formula; space group; case; method; remark; result
GeSi₃Ti₃Zr; Pm, No. 6; -0.8% (001) biaxial strain; DFT-PBEsol; -; "electronic DOS in a window of about ±0.2 eV centered on the Fermi energy 0.296 states/eV per atom; strain energy per atom 1.801 meV/atom; average in-plane normal stress (+ tensile, − compressive) -2.219 GPa"
AsB₃NP; P3m1, No. 156; -; DFT-HSE06; -; calculated min. direct gap 0.800 eV
BaO₆SrTiZr; Pmmm, No. 47; -; DFT-PBE; -; mean atomic volume 13.8 Å³/atom
SSn; Pnma, No. 62; +1% axial strain in the [001] direction; DFT-PBEsol; -; "longest Sn–neighbour distance in the first coordination sphere 2.670 Å; mean lateral strain ε_lat -0.295 %"
rock-salt TiC; Fm-3m; at 7.5 GPa; GFN1-xTB (tight binding); without LO-TO splitting; highest phonon wavenumber at q = 0 (without LO–TO splitting) 409 1/cm
CdTe₂Zn; P4̄m2, No. 115; -; PET-OMat-S (machine-learned potential); -; "shear modulus (VRH average) 17.00 GPa; E_VRH 44.41 GPa; elastic tensor component C11 64.01 GPa; elastic tensor component C12 18.27 GPa; elastic tensor component C13 31.54 GPa; elastic tensor component C33 53.41 GPa"
FeRuSi₄; R3̄m, No. 166; -; DFT-PBE; -; "calculated density 5.312 g cm⁻³; mean nearest-neighbor separation 2.339 Å; a-axis length 3.715 Å; unit-cell edge length c 21.13 Å; Fe-site bond length averaged over the 8 nearest neighbours 2.327 Å"
GaAl2P3; P3m1; -; DFT-PBEsol; without LO-TO splitting; highest phonon wavenumber at q = 0 (without LO–TO splitting) 441 1/cm